First-principles data

cubic RhCuGa2 [Fm-3m, no. 225] was studied in r2SCAN, where its a* − b* equals 2.4.